DFT results

r2SCAN run on WMo2N (Cmcm) finished: average volume per atom = 13 A^3/atom
r2SCAN run on V2AgAl (Pmma) finished: average volume per atom = 15 A^3/atom